Simulation summary

We ran SevenNet-0 (machine-learned potential) on TiNbC (space group R-3m) (remark: without LO-TO splitting) and found that its highest zone-center phonon frequency is 583 cm-1.
When FeSi-type RuSi (space group P2<sub>1</sub>3) (+3% strain applied along the [001] axis) is calculated with rVV10 (remark: without LO-TO splitting), the highest zone-center phonon frequency is 424 cm-1.